Relaxed structures from a DFT study of interstitial O at the 90° Shockley partial in C (Fd-3m)

They can include metastable forms and reference structures, such as a clean host or a free molecule. Learned potentials proposed many of the starting structures, and made any amorphous part.

The defect in the dipole's cell (C576O), relaxed in r2SCAN:
577
Lattice="12.3639 -12.4029 0.0097 13.8274 12.4029 -0.0127 0 0 10.0687" pbc="T T T"
C 12.948 -10.568 0.012
C 14.353 -10.037 0.015
C 14.289 -8.492 0.011
C 11.388 -7.981 0.008
C 15.709 -7.961 0.008
C 6.922 -6.473 0.014
C 11.354 -6.433 0.008
C 15.692 -6.436 0.007
C 8.401 -5.929 0.004
C 12.807 -5.921 0.008
C 12.821 -4.378 0.007
C 17.142 -4.414 0.006
C 5.402 -3.854 0.004
C 14.282 -3.874 0.005
C 18.588 -3.929 0.017
C 9.898 -3.843 0.005
C 18.615 -2.406 0.026
C 22.824 -2.413 0.001
C 9.958 -2.289 0.008
C 14.345 -2.333 0.002
C 2.364 -1.817 0.015
C 11.473 -1.79 0.006
C 2.204 -0.249 0.032
C 11.622 -0.245 0.016
C 0.719 0.264 0.015
C 4.985 0.315 0.046
C 13.104 0.259 0.002
C 13.241 1.806 0.004
C 4.84 1.891 0.007
C 8.997 1.93 0.018
C 19.133 2.211 0.016
C 14.724 2.311 -0.002
C 10.427 2.379 0.006
C 19.245 3.799 0.024
C 10.483 3.905 0.005
C 14.805 3.858 0.001
C 20.769 4.335 0.009
C 11.929 4.398 0.003
C 16.29 4.362 0.001
C 7.639 5.95 -0.002
C 11.953 5.93 0.002
C 16.314 5.919 0.001
C 9.079 6.441 0.011
C 13.398 6.442 0
C 17.786 6.438 0.003
C 9.074 7.952 0.024
C 13.382 7.984 -0.001
C 17.768 8.005 -0.002
C 10.5 8.469 -0.003
C 14.822 8.505 -0.002
C 14.76 10.052 -0.002
C 11.857 10.547 -0.009
C 20.058 -1.938 0.114
C 8.774 0.447 0.174
C 20.353 -0.465 0.406
C 7.274 0.457 0.843
C 21.894 -0.435 1.1
C 6.948 1.944 1.139
C 7.663 -3.818 1.234
C 7.674 -2.236 1.204
C 9.261 -1.742 1.249
C 18.006 -0.384 1.231
C 15.271 0.235 1.24
C 24.762 0.247 1.249
C 8.327 2.476 1.249
C 5.486 4.459 1.231
C 10.805 -10.582 1.269
C 12.212 -10.049 1.272
C 12.13 -8.5 1.27
C 16.432 -8.47 1.261
C 9.196 -7.994 1.27
C 13.559 -7.979 1.27
C 9.153 -6.437 1.266
C 13.533 -6.438 1.268
C 17.844 -6.439 1.255
C 19.285 -5.954 1.265
C 6.18 -5.948 1.27
C 10.618 -5.915 1.268
C 14.973 -5.927 1.266
C 19.289 -4.456 1.276
C 6.171 -4.354 1.26
C 10.624 -4.361 1.267
C 14.987 -4.396 1.265
C 20.719 -3.963 1.313
C 12.104 -3.858 1.267
C 16.432 -3.904 1.263
C 20.713 -2.467 1.349
C 16.479 -2.377 1.26
C 3.133 -2.324 1.275
C 12.167 -2.313 1.268
C 17.912 -1.911 1.266
C 22.116 -1.934 1.259
C 4.592 -1.765 1.283
C 13.653 -1.81 1.262
C 13.784 -0.265 1.255
C 4.442 -0.202 1.343
C 9.513 -0.191 1.312
C 2.9 0.29 1.304
C 10.968 0.282 1.283
O 20.851 1.494 1.338
C 19.545 1.592 1.333
C 11.096 1.833 1.269
C 15.42 1.781 1.254
C 2.725 1.854 1.269
C 12.557 2.33 1.265
C 16.928 2.271 1.255
C 21.866 2.336 1.263
C 4.11 2.403 1.26
C 17.011 3.831 1.26
C 12.63 3.873 1.262
C 21.564 3.852 1.262
C 8.347 3.962 1.258
C 18.514 4.334 1.273
C 9.784 4.429 1.262
C 14.095 4.38 1.261
C 9.799 5.941 1.267
C 14.121 5.926 1.26
C 18.529 5.918 1.264
C 11.235 6.445 1.262
C 15.583 6.44 1.259
C 11.223 7.971 1.261
C 15.565 7.993 1.258
C 12.649 8.495 1.257
C 17.021 8.524 1.258
C 12.594 10.036 1.252
C 14.007 10.567 1.254
C 13.867 12.137 1.254
C 19.38 0.075 1.451
C 7.371 -0.16 2.316
C 22.545 0.215 2.447
C 6.21 2.47 2.436
C 12.951 -10.568 2.535
C 14.354 -10.035 2.536
C 9.951 -8.511 2.536
C 14.289 -8.493 2.53
C 11.388 -7.983 2.532
C 15.709 -7.968 2.525
C 6.921 -6.475 2.526
C 11.354 -6.434 2.528
C 15.691 -6.443 2.524
C 8.399 -5.927 2.521
C 12.807 -5.922 2.527
C 17.125 -5.94 2.518
C 12.821 -4.38 2.526
C 17.133 -4.432 2.523
C 8.397 -4.343 2.512
C 18.571 -3.966 2.528
C 14.281 -3.876 2.524
C 5.434 -3.824 2.523
C 9.893 -3.837 2.526
C 18.579 -2.485 2.537
C 22.826 -2.397 2.524
C 9.941 -2.279 2.531
C 14.342 -2.336 2.522
C 5.393 -2.224 2.515
C 2.356 -1.819 2.529
C 11.466 -1.787 2.532
C 15.799 -1.844 2.519
C 7.02 -1.702 2.451
C 15.911 -0.295 2.509
C 24.059 -0.29 2.486
C 2.198 -0.248 2.539
C 11.615 -0.243 2.547
C 17.351 0.165 2.484
C 0.724 0.263 2.523
C 13.107 0.26 2.531
C 13.244 1.806 2.524
C 22.511 1.805 2.531
C 4.815 1.941 2.526
C 8.965 1.879 2.517
C 14.728 2.31 2.52
C 10.412 2.355 2.524
C 19.24 3.795 2.541
C 10.475 3.894 2.521
C 14.807 3.858 2.519
C 6.206 3.967 2.473
C 20.77 4.329 2.522
C 11.925 4.392 2.521
C 16.292 4.363 2.52
C 7.634 4.457 2.509
C 11.95 5.927 2.52
C 16.317 5.923 2.518
C 7.64 5.957 2.52
C 9.081 6.442 2.53
C 13.397 6.44 2.518
C 17.794 6.445 2.52
C 9.077 7.948 2.544
C 13.381 7.982 2.516
C 17.778 8.022 2.515
C 10.499 8.474 2.524
C 14.82 8.503 2.515
C 14.756 10.049 2.513
C 11.856 10.55 2.508
C 10.075 -10.067 2.556
C 19.96 -1.945 2.643
C 8.821 0.317 2.553
C 17.581 1.731 2.558
C 19.114 2.212 2.598
C 5.035 0.444 2.698
C 19.605 -0.466 2.934
C 6.523 0.452 3.376
C 18.117 -0.46 3.618
C 21.951 -0.3 3.727
C 6.853 1.933 3.671
C 10.797 -10.583 3.8
C 12.208 -10.051 3.801
C 12.127 -8.502 3.792
C 16.431 -8.464 3.789
C 9.176 -8.006 3.788
C 13.557 -7.981 3.79
C 9.144 -6.443 3.783
C 13.531 -6.44 3.787
C 17.846 -6.438 3.775
C 6.18 -5.949 3.785
C 10.613 -5.92 3.785
C 14.972 -5.928 3.784
C 19.287 -5.947 3.788
C 6.171 -4.357 3.779
C 10.623 -4.365 3.784
C 14.987 -4.399 3.783
C 19.291 -4.444 3.796
C 20.724 -3.951 3.817
C 12.104 -3.86 3.784
C 16.431 -3.907 3.782
C 7.658 -3.819 3.77
C 16.478 -2.385 3.781
C 20.711 -2.444 3.847
C 3.123 -2.333 3.782
C 12.17 -2.316 3.785
C 7.666 -2.233 3.752
C 17.909 -1.94 3.77
C 22.089 -1.882 3.771
C 4.561 -1.766 3.779
C 13.655 -1.81 3.782
C 9.222 -1.742 3.809
C 13.787 -0.264 3.786
C 4.293 -0.194 3.841
C 15.265 0.237 3.775
C 24.755 0.248 3.759
C 2.849 0.285 3.808
C 10.918 0.289 3.818
C 20.12 1.715 3.828
C 11.087 1.833 3.788
C 15.413 1.785 3.788
C 2.721 1.858 3.788
C 12.555 2.328 3.782
C 16.915 2.281 3.79
C 21.613 2.303 3.77
C 4.11 2.418 3.788
C 8.292 2.396 3.759
C 17.01 3.837 3.782
C 21.537 3.846 3.779
C 8.33 3.925 3.767
C 12.629 3.873 3.78
C 18.518 4.341 3.789
C 9.774 4.411 3.779
C 14.095 4.379 3.778
C 5.489 4.456 3.752
C 9.793 5.931 3.784
C 14.121 5.925 3.777
C 18.529 5.92 3.78
C 11.234 6.438 3.778
C 15.582 6.438 3.776
C 11.223 7.965 3.776
C 15.564 7.99 3.774
C 12.649 8.494 3.774
C 17.017 8.519 3.773
C 12.594 10.038 3.769
C 14.01 10.567 3.771
C 13.871 12.137 3.764
C 9.367 -0.195 3.858
C 20.486 0.185 3.958
C 6.431 -0.18 4.83
C 9.923 -8.522 5.049
C 14.289 -8.492 5.049
C 11.374 -7.99 5.048
C 15.71 -7.96 5.044
C 6.922 -6.469 5.045
C 11.346 -6.439 5.045
C 15.693 -6.434 5.043
C 8.397 -5.93 5.038
C 12.804 -5.924 5.044
C 17.132 -5.928 5.036
C 8.401 -4.352 5.028
C 12.819 -4.38 5.043
C 17.146 -4.41 5.041
C 5.402 -3.854 5.038
C 14.284 -3.874 5.042
C 9.897 -3.844 5.04
C 22.823 -2.412 5.031
C 5.345 -2.296 5.028
C 9.957 -2.289 5.043
C 14.348 -2.331 5.04
C 11.472 -1.791 5.042
C 15.818 -1.837 5.033
C 6.798 -1.727 4.963
C 15.979 -0.294 5.004
C 24.091 -0.283 5.013
C 17.533 0.188 4.963
C 22.638 0.198 4.976
C 13.104 0.259 5.04
C 17.679 1.734 5.01
C 13.241 1.806 5.042
C 22.378 1.765 5.036
C 4.841 1.891 5.042
C 14.725 2.312 5.04
C 23.826 2.332 5.04
C 10.427 2.379 5.041
C 6.212 2.45 4.968
C 19.266 3.808 5.046
C 10.483 3.905 5.039
C 14.807 3.859 5.038
C 6.202 3.957 5.001
C 20.76 4.346 5.038
C 7.633 4.447 5.023
C 11.928 4.398 5.038
C 16.294 4.363 5.039
C 11.952 5.931 5.037
C 16.315 5.919 5.037
C 7.639 5.95 5.032
C 9.079 6.442 5.045
C 13.398 6.443 5.035
C 17.788 6.438 5.038
C 13.382 7.984 5.033
C 17.768 8.005 5.033
C 10.5 8.47 5.03
C 14.821 8.505 5.033
C 14.759 10.052 5.033
C 11.855 10.548 5.023
C 12.946 -10.567 5.056
C 14.353 -10.037 5.056
C 18.592 -3.924 5.052
C 18.626 -2.396 5.06
C 20.07 -1.928 5.144
C 2.364 -1.816 5.051
C 2.203 -0.249 5.069
C 11.622 -0.245 5.052
C 0.718 0.264 5.053
C 4.985 0.315 5.081
C 8.996 1.931 5.052
C 19.256 2.227 5.06
C 9.074 7.953 5.057
C 8.773 0.447 5.208
C 20.397 -0.448 5.432
C 7.274 0.457 5.877
C 21.893 -0.438 6.119
C 7.674 -2.236 6.238
C 6.949 1.945 6.174
C 10.76 -10.585 6.305
C 12.19 -10.05 6.308
C 12.119 -8.504 6.305
C 16.433 -8.469 6.296
C 9.155 -8.027 6.305
C 13.554 -7.981 6.304
C 9.133 -6.452 6.3
C 13.531 -6.439 6.302
C 17.845 -6.438 6.289
C 19.286 -5.953 6.299
C 6.181 -5.945 6.304
C 10.607 -5.926 6.303
C 14.975 -5.924 6.3
C 19.291 -4.454 6.31
C 6.171 -4.353 6.294
C 10.619 -4.366 6.301
C 14.992 -4.391 6.299
C 20.72 -3.962 6.346
C 12.102 -3.861 6.302
C 16.443 -3.894 6.298
C 7.662 -3.818 6.269
C 16.499 -2.357 6.295
C 3.132 -2.324 6.31
C 12.167 -2.315 6.302
C 17.95 -1.881 6.302
C 22.113 -1.935 6.293
C 4.593 -1.765 6.318
C 13.655 -1.81 6.297
C 9.261 -1.742 6.284
C 13.788 -0.265 6.29
C 18.089 -0.321 6.265
C 9.513 -0.191 6.346
C 15.283 0.238 6.274
C 24.743 0.248 6.283
C 2.901 0.291 6.339
C 10.967 0.282 6.318
C 11.095 1.833 6.303
C 15.434 1.781 6.288
C 2.728 1.855 6.304
C 21.542 2.222 6.304
C 12.555 2.33 6.3
C 16.968 2.272 6.289
C 4.111 2.403 6.294
C 8.327 2.476 6.283
C 17.026 3.831 6.294
C 21.497 3.815 6.296
C 12.63 3.874 6.297
C 8.347 3.962 6.292
C 18.527 4.333 6.307
C 9.784 4.429 6.297
C 14.096 4.381 6.295
C 5.487 4.46 6.265
C 9.799 5.941 6.301
C 14.122 5.926 6.294
C 18.533 5.918 6.298
C 11.234 6.446 6.296
C 15.584 6.441 6.294
C 11.222 7.973 6.295
C 15.565 7.993 6.293
C 12.647 8.497 6.291
C 17.021 8.524 6.293
C 12.59 10.037 6.286
C 14.004 10.568 6.289
C 13.859 12.138 6.29
C 20.715 -2.464 6.382
C 4.442 -0.202 6.378
C 19.898 1.696 6.368
C 19.545 0.159 6.498
C 7.371 -0.16 7.351
C 8.396 -4.343 7.546
C 5.393 -2.224 7.55
C 15.81 -1.836 7.549
C 7.02 -1.701 7.485
C 15.933 -0.288 7.535
C 24.039 -0.289 7.519
C 17.392 0.184 7.506
C 22.489 0.205 7.482
C 22.344 1.764 7.541
C 14.73 2.31 7.548
C 23.814 2.324 7.544
C 6.211 2.47 7.47
C 6.207 3.967 7.507
C 7.634 4.457 7.543
C 17.779 8.022 7.549
C 14.819 8.504 7.549
C 14.755 10.05 7.547
C 11.849 10.551 7.543
C 12.947 -10.567 7.562
C 14.353 -10.035 7.565
C 9.917 -8.527 7.56
C 14.289 -8.493 7.561
C 11.372 -7.993 7.561
C 15.709 -7.967 7.558
C 6.921 -6.47 7.563
C 11.345 -6.441 7.56
C 15.692 -6.441 7.557
C 8.395 -5.927 7.556
C 12.804 -5.925 7.559
C 17.127 -5.938 7.552
C 12.82 -4.381 7.559
C 17.137 -4.428 7.557
C 18.575 -3.961 7.561
C 14.283 -3.874 7.557
C 5.434 -3.824 7.558
C 9.891 -3.838 7.56
C 18.591 -2.476 7.57
C 22.822 -2.396 7.562
C 9.941 -2.279 7.564
C 14.347 -2.333 7.554
C 2.355 -1.819 7.563
C 11.466 -1.787 7.565
C 2.196 -0.248 7.572
C 11.615 -0.243 7.579
C 0.72 0.264 7.556
C 8.821 0.317 7.587
C 13.108 0.26 7.563
C 17.641 1.733 7.57
C 13.244 1.806 7.555
C 4.816 1.941 7.56
C 8.965 1.879 7.551
C 19.249 2.231 7.621
C 10.412 2.356 7.558
C 19.262 3.808 7.589
C 10.475 3.894 7.556
C 14.81 3.858 7.551
C 20.759 4.343 7.562
C 11.925 4.392 7.554
C 16.298 4.363 7.551
C 11.95 5.927 7.554
C 16.318 5.923 7.551
C 7.64 5.957 7.554
C 9.081 6.442 7.565
C 13.396 6.441 7.552
C 17.795 6.444 7.554
C 9.077 7.948 7.579
C 13.38 7.983 7.55
C 10.497 8.475 7.559
C 19.971 -1.941 7.681
C 5.035 0.444 7.733
C 19.644 -0.456 7.975
C 6.523 0.452 8.411
C 18.126 -0.453 8.647
C 6.853 1.933 8.705
C 10.79 -10.583 8.803
C 12.205 -10.052 8.811
C 12.126 -8.503 8.817
C 16.431 -8.464 8.822
C 9.174 -8.006 8.82
C 13.557 -7.981 8.819
C 9.144 -6.443 8.815
C 13.531 -6.44 8.818
C 17.846 -6.438 8.808
C 6.18 -5.948 8.821
C 10.613 -5.92 8.817
C 14.973 -5.928 8.816
C 19.286 -5.947 8.821
C 6.17 -4.357 8.815
C 10.623 -4.365 8.816
C 14.988 -4.398 8.816
C 19.29 -4.445 8.83
C 12.105 -3.86 8.817
C 16.433 -3.906 8.814
C 7.659 -3.819 8.804
C 16.481 -2.382 8.811
C 3.122 -2.333 8.815
C 12.17 -2.316 8.817
C 7.666 -2.233 8.786
C 17.914 -1.936 8.8
C 22.088 -1.883 8.819
C 4.561 -1.766 8.813
C 13.656 -1.81 8.813
C 9.222 -1.742 8.843
C 13.788 -0.264 8.813
C 21.942 -0.303 8.785
C 15.267 0.238 8.798
C 24.745 0.248 8.788
C 2.849 0.285 8.84
C 11.087 1.833 8.821
C 15.415 1.786 8.805
C 2.721 1.858 8.819
C 12.555 2.328 8.814
C 16.919 2.28 8.8
C 21.606 2.302 8.847
C 4.11 2.418 8.82
C 8.292 2.396 8.793
C 17.011 3.837 8.812
C 21.534 3.847 8.818
C 8.33 3.925 8.801
C 12.63 3.873 8.812
C 18.518 4.343 8.828
C 9.774 4.411 8.813
C 14.096 4.379 8.81
C 5.489 4.456 8.786
C 9.793 5.931 8.818
C 14.121 5.925 8.81
C 18.529 5.92 8.817
C 11.233 6.438 8.812
C 15.582 6.438 8.81
C 11.222 7.965 8.811
C 15.564 7.99 8.807
C 12.648 8.495 8.808
C 17.017 8.519 8.807
C 12.592 10.039 8.804
C 14.008 10.568 8.804
C 13.867 12.137 8.795
C 20.724 -3.953 8.853
C 20.711 -2.447 8.888
C 4.293 -0.194 8.874
C 9.367 -0.195 8.892
C 10.918 0.289 8.852
C 20.118 1.714 8.921
C 20.483 0.176 9.034
C 6.431 -0.18 9.865
C 6.798 -1.727 9.997
C 15.964 -0.299 10.03
C 17.495 0.173 9.991
C 22.652 0.21 10.025
C 17.622 1.73 10.024
C 22.512 1.808 10.048
C 6.212 2.45 10.002
C 6.202 3.957 10.035
C 10.073 -10.058 10.053
C 9.952 -8.507 10.073
C 17.131 -5.93 10.069
C 8.402 -4.352 10.062
C 5.345 -2.296 10.063
C 15.809 -1.842 10.063
C 24.095 -0.285 10.052
C 7.633 4.446 10.058
